1. delafossite AgAlO2 [R-3m], rhodium-on-silver substitution (Rh_Ag), site fraction 1/7: LDA (remark: doubtful) total spin moment ms of the cell 0.175 μ_B, maximum atom-resolved spin moment 0.145 μ_B
2. CsB2TaO6 [Pmn2_1], rhenium-on-tantalum substitution (Re_Ta), site fraction 1/4: r2SCAN+D3(BJ) total spin moment ms of the cell 2 μ_B, maximum atom-resolved spin moment 1.012 μ_B
3. Mg3Zn4O7 [C2/m], neutral missing zinc atom (v_Zn) (site 2 of 2), simulation box of 28 atoms: r2SCAN+D3(BJ)-ATM total spin moment ms of the cell 2 μ_B, maximum atom-resolved spin moment 0.297 μ_B
4. NaLaS2O8 [P-1], Sr substituting for La, 1 in 4: r2SCAN total spin moment ms of the cell 1 μ_B, maximum atom-resolved spin moment 0.064 μ_B
5. Cd5HgSeTe5 [P3m1], antimony-on-mercury substitution (Sb_Hg), site fraction 1/4: r2SCAN+D4 (remark: doubtful: the moment doesn't fit the electron count, so bands are partly filled on this k-mesh) total spin moment ms of the cell 0.778 μ_B, maximum atom-resolved spin moment 0.323 μ_B
6. orthorhombic perovskite BaTiO3, magnesium-on-titanium substitution (Mg_Ti), site fraction 1/8: r2SCAN (remark: doubtful: the moment doesn't fit the electron count, so bands are partly filled on this k-mesh) total spin moment ms of the cell 0.576 μ_B, maximum atom-resolved spin moment 0.098 μ_B
7. ZrVSe4 [P2/m], As substituting for Se (next to 1 V and 2 Zr), 6.25% As: HSE06+D3(BJ) total spin moment ms of the cell 4.192 μ_B, maximum atom-resolved spin moment 1.730 μ_B
8. Ga3Al3N5P [Pm], neutral missing gallium atom (v_Ga) (site 2 of 3), simulation box of 24 atoms: TM total spin moment ms of the cell 1 μ_B, maximum atom-resolved spin moment 0.413 μ_B
9. MgS [Pmmn], Au substituting for Mg (site 2 of 2), 1 in 24: PBEsol total spin moment ms of the cell 1 μ_B, maximum atom-resolved spin moment 0.260 μ_B
10. RbNaTeBr6 [P312], neutral interstitial rubidium (Rb_i), simulation box of 27 atoms: LDA total spin moment ms of the cell 0.986 μ_B, maximum atom-resolved spin moment 0.100 μ_B
11. LiNbO3-type LiUO3, lead-on-lithium substitution (Pb_Li), site fraction 1/8: vdW-DF2 total spin moment ms of the cell 9 μ_B, maximum atom-resolved spin moment 1.190 μ_B
12. Sr2InSbO6 [C2/m], P substituting for O (3-fold site), 1 in 18: r2SCAN-L total spin moment ms of the cell 1 μ_B, maximum atom-resolved spin moment 0.354 μ_B